Calculated properties

Compound & Symmetry & Method & ΔE$_f$ [eV/atom] \\
\hline
monoclinic Rb$_2$LiInF$_6$ & C2/c & r²SCAN & -3.0 \\
rhombohedral Y$_3$Al$_2$C$_3$N & R3m & GGA-PBEsol & -0.7 \\